DFT results

With TASK, we obtain for a vacant Al site near the interface of SiO₂ on both polar faces of Al₀.₂₅Ga₀.₇₅N (depth 3.1 Å into Al₀.₂₅Ga₀.₇₅N from interface 1 (metal-face Al₀.₂₅Ga₀.₇₅N(0001)/SiO₂ interface), bonded to 4 N) (remark: one site in one model; the defect moves or rebonds away from this site; not converged with the cell's size; the same calculation in HSE06 missed its lab check) an E_t − E_v (+3/0), Al₀.₂₅Ga₀.₇₅N of 0.36 eV.
Calculations on an N dangling bond (backed by two Si) near the interface of Si3N4 on the polar faces of Al0.25Ga0.75N (1.8 Å into the amorphous Si3N4 from interface 2, the N face, (000-1), of Al0.25Ga0.75N against Si3N4) with HISS (remark: one site in one model; the same calculation in HSE06 missed its lab check) yield an E_t − E_v (0/-1), Al₀.₂₅Ga₀.₇₅N of 2.09 eV.